First-principles data

Task: estimate the r2SCAN meta-GGA result for YTiCu6 (Pmm2).
Answer: volume per atom 14 Å³ per atom

Task: estimate the rev-vdW-DF2 result for Ti substituting for Nb (next to 2 Au and 12 Nb) in Nb3Au2 (I4/mmm) (1 in 15).
Answer: average DOS within approximately ±0.4 eV of the Fermi level 0.711 states/eV per atom

Task: estimate the r2SCAN meta-GGA result for a (100)-oriented slab of FeCo4Ge (about 15 Å thick, orientation given in the ordered crystal's axes, with nickel in place of the outermost cobalt).
Answer: computed energy gap 0.0 eV

Q: What does EAM (force field) give for Co8Al (I4/mmm)?
A: The volume per atom is 12 Å³ per atom.

Q: What does N12 give for cobalt on the aluminum site in D0c Pt3Al (on 1 of 8 sublattice sites) (remark: doubtful: it includes the strain energy of another functional's geometry)?
A: The ΔE_sub is 3.2 eV.

Q: What does DFT (PBEsol) give for GdRhSi (Pnma)?
A: The computed energy gap is 0.0 eV.

Q: What does HSE06 hybrid DFT give for neutral antisite zinc on the magnesium sublattice (site 1 of 2) in ordered Mg0.25Cd0.125Zn0.625O (P3m1) (48-atom supercell)?
A: The mean outward relaxation of the nearest neighbours around the defect is 0.013 Å and the maximum atomic displacement in the host lattice is 0.017 Å.

Task: estimate the DFT (PBEsol) result for the (101) face of CaIr2Zn4 (I4/mmm) (film thickness 12.3 Å).
Answer: average DOS within approximately ±0.2 eV of the Fermi level 0.581 states/eV per atom

Task: estimate the HSE06 hybrid DFT result for a (110)-oriented slab of LuCd (around 13 angstroms thick, outermost cadmium swapped out for indium).
Answer: workfunction 4.0 eV

Task: estimate the HSE06 hybrid DFT result for the (010) face of YPdGa2 (Cmcm) (film thickness 15.0 Å).
Answer: workfunction 3.3 eV

Q: What does HSE06 hybrid DFT give for Mg2HgZnSeS3 (Cm)?
A: The average electron effective mass is 0.20 m_0.

Q: What does r2SCAN meta-GGA give for Ni2AuGa (Pmma)?
A: The volume per atom is 13 Å³ per atom.

Q: What does DFT (PBEsol) give for the neutral manganese vacancy in TaMnIr2 (P4/mmm) (32-atom supercell)?
A: The mean outward relaxation of the nearest neighbours around the defect is -0.017 Å and the maximum atomic displacement in the host lattice is 0.083 Å.

Q: What does rVV10 give for CaHfBr6 (Pmma)?
A: The bulk modulus B is 27 GPa.

Q: What does HSEsol give for the (100) face of Nb2Ni (I4/mcm) (film thickness 9.2 Å)?
A: The computed energy gap is 0.0 eV.

Q: What does DFT (PBEsol) give for the (110) surface of BeZnS2 (I-42d) (7.2 Å film)?
A: The surface energy per unit area is 0.6 J/m2.

Task: estimate the HISS+SOC result for oxygen on the sulfur site in Ag3SbS2Se2 (C2) (on 1 of 8 sublattice sites).
Answer: computed E_LUMO − E_HOMO 1.360 eV

Q: What does rMS-RPBEl give for the (001) face of VMo2 (P2_1/m) (film thickness 14.9 Å)?
A: The workfunction is 3.9 eV.

Task: estimate the PET-OMat-S (machine-learned potential) result for ordered Y2HfAs2.5P0.5 (Cm).
Answer: vt (polycrystal) 2.876 km s⁻¹ and θD from the mean sound velocity 336.4 K

Q: What does r2SCAN meta-GGA give for Ti8PbSi3N4 (R-3m)?
A: The mass per unit volume is 5.757 g/cm3, the avg. NN distance rNN is 2.246 Å, the lattice parameter a is 6.061 Å, the cell length c is 19.87 Å, the mean bond length at the Pb site for 12-fold coordination is 2.928 Å and the mean bond length at the Si site for 12-fold coordination is 2.907 Å.

Q: What does HSE06 hybrid DFT give for the (100) surface of Fe2PtNi (I-4m2) (7.3 Å film)?
A: The average DOS within approximately ±0.2 eV of the Fermi level is 0.260 states/eV per atom, the spin polarisation near the Fermi level is -12.48 % and the highest spin moment of any atom is 3.393 Bohr magnetons.

Q: What does r2SCAN meta-GGA give for Hf6Zr2CN7 (Pmmm)?
A: The lattice parameter a is 4.555 Å, the unit-cell parameter b is 4.557 Å and the cell length c is 9.114 Å.

Q: What does OFR2 give for a neutral Sc vacancy (15-fold site) in Sc5Sn3 (P63/mcm) (32-atom cell, Sn-rich) (remark: doubtful: it includes the strain energy of another functional's geometry)?
A: The ΔEf is 1.7 eV.

Task: estimate the r2SCAN+rVV10 result for the (10-10) face of Rh2NiZn3 (P-3m1) (film thickness 10.8 Å).
Answer: surface energy per unit area 2.4 J/m2

Q: What does BEEF-vdW give for the (110) face of ordered Zr0.8Ti0.2In (P4/mmm) (film thickness 8.7 Å)?
A: The workfunction is 4.1 eV.

Q: What does DFT (PBEsol) give for the (010) face of laurionite-type SrHOI (film thickness 6.3 Å)?
A: The EA is 1.9 eV.

Q: What does DFT (PBEsol) give for ordered In0.2Al0.8N (I4/m)?
A: The volume per atom is 9 Å³ per atom.

Task: estimate the HSE06 hybrid DFT result for neutral antisite silver on the zinc sublattice (next to 4 Ag and 8 Zn) in Ag4Zn3 (I4/mmm) (35-atom supercell) (remark: doubtful).
Answer: average DOS within approximately ±0.4 eV of the Fermi level 0.243 states/eV per atom

Task: estimate the HSE06 hybrid DFT result for a neutral O vacancy (next to 2 Ti) in Ba3Ti2MoO9 (P-3m1) (30-atom cell) (remark: doubtful: the run may have ended in a false, metastable or unconverged electronic or spin state).
Answer: average DOS within approximately ±0.4 eV of the Fermi level 0.303 states/eV per atom

Q: What does DFT (PBEsol) give for IrRh4Al5 (P4/mmm)?
A: The E_f is -1.1 eV atom⁻¹.

Task: estimate the r2SCAN meta-GGA result for a neutral sodium self-interstitial in ordered Rb1.5Na0.5BeF4 (P-3m1) (28-atom supercell).
Answer: maximum atomic displacement in the host lattice 1.185 Å

Q: What does HSE06 hybrid DFT give for the (101) surface of Rh4CoAl5 (P4/mmm) (11.6 Å film) (remark: doubtful: it includes the strain energy of another functional's geometry)?
A: The surface energy per unit area is 2.8 J/m2.